Calculations on ordered Sn₂.₅Si₀.₅N₄ (space group No. 6) with HSE06 yield a formation energy referenced to the P63/m phases of Si₃N₄ and Sn₃N₄ of 81.54 meV/atom.